Simulation summary

ZrTa<sub>2</sub>C<sub>3</sub> [P-3m1]; GGA-PBE; density of states within about 0.2 eV of the Fermi level: 0.286 states/eV per atom
LiAuCuAl [F-43m]; GGA-PBEsol; density of states within about 0.2 eV of the Fermi level: 0.260 states/eV per atom; mean Fermi velocity: 11.79 10⁵ m/s